Simulation summary

When monoclinic Sn$_{2}$OH$_{2}$ (C2/m, monoclinic) is calculated with rev-vdW-DF2, the directional harmonic mean hole mass ⟨1/m$_{h}$*⟩⁻¹ is 0.304 mₑ.
We ran GGA-PBE on tetragonal NaLi$_{2}$CuTiSe$_{4}$ (P$\bar{4}$2m, tetragonal) ((001) plane strained biaxially by -3%, remaining dimensions unchanged) (remark: doubtful) and found that its directional harmonic mean hole mass ⟨1/m$_{h}$*⟩⁻¹ is 1.463 mₑ.
When trigonal AuCu$_{2}$I$_{3}$ (P3m1, trigonal) ([11$\bar{2}$0] axis strained by +2.4%, remaining dimensions unchanged) is calculated with GGA-PBEsol, the directional harmonic mean hole mass ⟨1/m$_{h}$*⟩⁻¹ is 0.299 mₑ, the ΔE vs. the undeformed cell is 2.664 meV/atom and the uniaxial stress (tension positive) is 1.294 GPa.
When rhombohedral MgTiO$_{3}$ (magnesium titanium trioxide) (R$\bar{3}$, rhombohedral) (at the lattice parameters of MgSnO$_{3}$) is calculated with GGA-PBE (remark: doubtful), the directional harmonic mean hole mass ⟨1/m$_{h}$*⟩⁻¹ is 2.240 mₑ.
When tetragonal ordered GaP$_{0.25}$As$_{0.5}$Sb$_{0.25}$ (I$\bar{4}$2m, tetragonal) is calculated with GGA-PBEsol, the directional harmonic mean hole mass ⟨1/m$_{h}$*⟩⁻¹ is 0.080 mₑ.
When tetragonal CdF$_{2}$ (cadmium difluoride) (P4$_{2}$/mnm, tetragonal) is calculated with GGA-PBE (remark: doubtful), the directional harmonic mean hole mass ⟨1/m$_{h}$*⟩⁻¹ is 2.673 mₑ.
When Al3SbAs2 (P3m1) (-1.5% biaxial strain in the (0001) plane) is calculated with PBEsol+D3, the directional harmonic mean hole mass ⟨1/m$_{h}$*⟩⁻¹ is 0.240 mₑ, the ΔE vs. the undeformed cell is 5.101 meV/atom and the average of the two in-plane principal stresses (tension taken as positive) is -2.218 GPa.
We ran PBE+D3(BJ) on trigonal ordered PtS$_{1.5}$Se$_{0.5}$ (P3m1, trigonal) (remark: doubtful: the gap is so narrow that the bands may be inverted) and found that its directional harmonic mean hole mass ⟨1/m$_{h}$*⟩⁻¹ is 1.083 mₑ.